[HSE06 hybrid DFT] wurtzite aluminium nitride, Ge-for-N substitution, charge 0, spin 1/2, about C1 symmetry, nucleus: Al with 3 N at 1.88 to 1.89 Å and 1 Ge at 2.26 Å, 2.26 Å from the atom with the most spin (remark: the isotropic part lacks core polarization): smallest-magnitude principal component of A(²⁷Al) = -13.3 MHz, principal ²⁷Al hyperfine coupling of second-largest magnitude = -14.8 MHz, principal ²⁷Al hyperfine coupling of largest magnitude = -15.2 MHz
[r2SCAN meta-GGA] wurtzite Al0.75Sc0.25N with Ga on 8.33% of the cation sites, (0001) film at -2% biaxial strain, one quasi-random Al32Sc12Ga4N48 cell (remark: the same calculation in r2SCAN+rVV10 missed its lab check): in-plane optical dielectric constant (perpendicular to c) = 4.84, ε_∞,∥ = 5.05
[optB88-vdW on rev-vdW-DF2 geometries] bare α-Al2O3(0001) slab, ordered monolayer of the amine C6H7N (R-NH2 → RNH2*, R = phenyl) (remark: this kind of calculation missed its lab check): packing density with the lowest energy per molecule among 2.56, 3.41 and 5.11 = 3.41 molecules/nm²
[DLPNO-CCSD(T)/CBS//B3LYP-D4 plus ωB97M-V/SMD solvation] cleavage of the Si-H bond in Si(OH)F2-H by aqueous F⁻, 3 further explicit waters, etchant at 1 mol/L, associative path (remark: this method missed its lab check; the change with temperature is unreliable): log10(k_Eyring/s⁻¹) per bond at 80 °C with 1 mol/L etchant = -3.9
[r²SCAN with semicore states] amorphous In-Ga-Zn oxide (In:Ga:Zn = 2:1:1), O atom (bonded to 3 In and 1 Ga at 1.91 to 2.22 Å), defect-free, quenched sample 4 (remark: such values missed their lab check; a learned potential made the glass): ¹⁷O quadrupolar coupling constant C_Q = 3.67 MHz
[r²SCAN+rVV10 with PBEsol's Born charges and ε∞] Ca-doped SrTiO3 perovskite (4 Ca replacing Sr per 8 f.u.), one quasi-random cell, (001) film at +2% biaxial strain, space group Pm, pseudocubic axes a ≤ b, single domain at 0 K and fixed strain (remark: this method missed its lab check; the perovskite cell's tilts and polarity may come from its cation order; for one orientation of the dopants; the cell is polar, so this may be a frozen ferroelectric's response; omits the quantum motion that keeps real SrTiO3 non-polar): large-signal out-of-plane permittivity over ±1 MV/cm = 64.4, out-of-plane induced polarization at 1 MV/cm = 5.62 μC/cm², volumetric energy storage density (ESD) at 1 MV/cm applied across the film thickness = 2.81 J/cm³
[ωB97X-D3(BJ)] intermediate of the gas-phase ligand exchange Pt(MeCp)(CH3)3 + AlH(CH3)2 → PtH(MeCp)(CH3)2 + Al(CH3)3, singlet, with both the old and the new bonds: d(Pt–C) for the bond broken by the reaction = 2.19 Å, Mayer bond order of the reaction's scissile Pt–C bond = 0.56, d(Al–H) for the bond broken by the reaction = 1.75 Å, Mayer bond order of the reaction's scissile Al–H bond = 0.41, Pt–H separation for the bond created by the reaction = 1.71 Å, Pt–H Mayer BO (bond made in the reaction) = 0.47
[RPBE//rev-vdW-DF2] reaction Ir(acac)2* → Ir(acac)* + acac* on Al/Ir-terminated IrAl(110), acac: acetylacetonate (remark: DFT didn't follow the whole path): forward barrier E_a,fwd, referenced to the adsorbed reactant = 1.39 eV
[ωB97M-V without VV10//ωB97X-D3(BJ)] gaseous W(OMe)2, name: dimethoxotungsten (remark: not checked against measurements; a ground state's spin is unsure): average static electronic dipole polarizability = 14.1 Å3
[r²SCAN+rVV10] lithium adatom on free-standing single-layer 1T-SnS2 (remark: depends on the cell's size; not checked against measurements): binding energy of the free neutral atom to the sheet (positive if bound) = 2.86 eV
[harmonic transition-state theory on RPBE//rev-vdW-DF2] HCHO_ad → HCO_ad + H_ad on TiSi2(021) (C49 phase, Si termination, axes b > c > a) (remark: the surface itself rearranges): log₁₀ of the forward rate constant k_f (s⁻¹) at 200 °C = 2.6, log₁₀ of the forward rate constant k_f (s⁻¹) at 300 °C = 4.4, log₁₀ of the forward rate constant k_f (s⁻¹) at 400 °C = 5.7
[RPBE//r²SCAN+rVV10] Si(100)-(2×1), with one H on each dimer atom, etch step H(g) → H (on its neighbour Si), with none of the surface's bonds parted (the first reaction of H• near the Si-Si back bond of (*Si)2SiH2; once the site has reacted with 1 H2), 1.18 nm² cell (remark: not checked against measurements): reaction energy with the separated reactants as the zero of energy = -0.68 eV
[PBE0-D3(BJ)//ωB97X-D3(BJ)] gaseous Ir(MeCp)⁻, quartet, anion of: (methylcyclopentadienyl)iridium: electronic energy of the doublet relative to the quartet = 0.49 eV
[transition-state theory on r²SCAN+rVV10] bare molybdenum(110), reaction [C4H9S]* + Mo(NtBu)2(NMe2)2 → NMe2* + [C4H9S]Mo(NtBu)2(NMe2) (Mo(NtBu)2(NMe2)2 = bis(tert-butylimido)bis(dimethylamido)molybdenum) at a full inhibitor layer of butanethiol (bound by BuSH → C4H9S* + ½ H2; 5.9 per nm²), less one molecule per cell,, 1.54 nm² cell, gas at 10 Pa (remark: not checked against measurements; an inhibitor lifts off the surface, over an unknown barrier; from a constrained structure, not a true saddle; its electronic state is in doubt; with estimated vibrations): log10(A / s⁻¹) for the reaction from the adsorbed state at 250 °C = 9.5, log10 of the rate constant from the adsorbed state in s⁻¹ at 250 °C = -49.6
[HSE06 on r²SCAN geometries] a-In-Ga-O (cation ratio In:Ga = 3:1), In atom (bonded to 5 O; 3.52 Å from the defect) at an O vacancy (charge 0; the missing O was bonded to 1 In and 2 Ga; nearest metals Ga at 2.0 Å, In at 2.0 Å, Ga at 2.7 Å, Ga at 3.2 Å and In at 3.5 Å) (remark: such values missed their lab check, which had only other elements; a learned potential made the glass): ¹¹⁵In quadrupolar coupling constant C_Q = -204 MHz
[r2SCAN meta-GGA] InGaZnO4 with an amorphous structure, O atom (bonded to 2 In and 1 Ga; 3.08 Å from the defect) at interstitial H (charge -1; as H on metal; nearest metals Zn at 1.7 Å, Ga at 1.7 Å, Ga at 3.1 Å, In at 3.4 Å and In at 3.4 Å) (remark: not checked against measurements; a learned potential made the glass; usually not the lowest form at this charge; includes a lasting rearrangement of the glass; without the cell's charged background, about 0.2 eV higher per unit of positive charge; with the core hole its sign may differ): initial-state O 1s core-level binding energy shift relative to the O average in the defect-free film = -0.45 eV, initial-state oxygen 1s core-electron binding energy minus that of the same atom without the defect = 0.04 eV
[rev-vdW-DF2] subsurface hydrogen occupying an interstitial position in Ru(0001), the most weakly bound atom of an adsorbed layer of 10.5 H atoms/nm² (6 per cell), with the others left on the surface, most stable site up to 2.15 Å deep (remark: this method missed its lab check on pure metals; reference state: metastable, as a structure with another adatom moved lies lower): energy relative to the H adatom = 0.88 eV
[harmonic transition-state theory on r²SCAN+rVV10//rev-vdW-DF2] decomposition of adsorbed SiIN(C(CH3)(NCH3))(CH3) to adsorbed SiN(C(CH3)(NCH3))(CH3) and an adsorbed iodine atom on the silicon-terminated (011) surface of IrSi (indexed with b < a < c) (remark: the same calculation in rev-vdW-DF2 missed its lab check on barriers): log₁₀ of the forward rate constant k_f (s⁻¹) at 200 °C = 7.3, log₁₀ of the forward rate constant k_f (s⁻¹) at 300 °C = 8.3, log₁₀ of the forward rate constant k_f (s⁻¹) at 400 °C = 9.1, log10 of the reverse rate constant in s⁻¹ at 300 °C, per site at unit coverages = 7.4
[harmonic transition-state theory on RPBE//rev-vdW-DF2] reaction Ti(N(CH3)2)3(Cp)* + H* → Ti(N(CH3)2)2(Cp)* + HN(CH3)2* on Al-terminated Al3Ti(110) (remark: a lower path, on which other bonds change too, may exist; only an estimate, as no saddle converged): log10 of the forward rate constant in site⁻¹ s⁻¹ at 200 °C and unit coverages = -0.1, log10 of the forward rate constant in site⁻¹ s⁻¹ at 300 °C and unit coverages = 2.2, log10 of the forward rate constant in site⁻¹ s⁻¹ at 400 °C and unit coverages = 3.8, log10 of the reverse rate constant in s⁻¹ at 300 °C, per site at unit coverages = -5.8
[RPBE at r²SCAN's lattice] HfSiO4 (I41/amd), Si on Hf's site next to a vacancy of O, charge +2, Cs symmetry, local vibrational mode: the highest of 5, mostly of atoms other than the defect's Si, in a phonon gap (remark: its lab check passed, but had no case like this): harmonic wavenumber for a supercell of 96 lattice sites = 821 cm⁻¹
[r2SCAN meta-GGA] amorphous InGaZnO_x (In/Ga/Zn molar ratio 5/1/3), In atom (with a share of the trapped electrons; neighbours O at 2.11, 2.16, 2.25 and 2.41 Å; nearest metal In at 2.87 Å; 3.38 Å from the defect) at interstitial H (charge -1; as a hydroxyl; nearest metals Zn at 2.6 Å, In at 2.8 Å, In at 2.9 Å, In at 3.1 Å and In at 3.1 Å) (remark: not checked against measurements; a learned potential made the glass; metals trap two of the electrons, and in HSE06 such forms are almost never as stable as charge +1; includes a lasting rearrangement of the glass; without the cell's charged background, about 0.2 eV higher per unit of positive charge; with the core hole its sign may differ): initial-state In 1s core-level binding energy shift relative to the In average in the defect-free film = 0.30 eV, initial-state indium 1s core-electron binding energy minus that of the same atom without the defect = 0.19 eV
[transition-state theory on HSE06-D3(BJ)//r²SCAN+rVV10] a-SiO2 surface terminated by 4.1 Si-CH3 nm⁻², reaction Ru(tmm)(CO)3 → Ru(tmm)(CO)2* + CO (Ru(tmm)(CO)3 = tricarbonyl(trimethylenemethane)ruthenium), 1.45 nm² cell, gas at 10 Pa (remark: not checked against measurements; may include the release of crowding strain; one patch of a glass that a learned potential made; the slab may have a lower form): Arrhenius activation energy for desorption of the gaseous product at 250 °C = 0.17 eV, log10 k_des (k_des in s⁻¹) for the gaseous product at 250 °C = 11.9
[scalar-relativistic PBE0] isolated neutral Cd–Os diatomic system, lowest electronic state found, head-on collision, by centre-of-mass energy (remark: not checked against measurements): turning-point distance for a collision energy of 300 eV = 0.980 Å, turning-point distance for a collision energy of 1000 eV = 0.741 Å, turning-point distance for a collision energy of 3000 eV = 0.545 Å
[rev-vdW-DF2] (110) face of bare tungsten, ordered monolayer of the phosphonic acid C6H7O3P (R-PO(OH)2 → RPO3* + H2, R = phenyl), 4.04 molecules per nm², 2 per cell (remark: this kind of calculation missed its lab check; such tilts were far too large): mean θ_tilt (tail axis to surface normal) = 5.5 °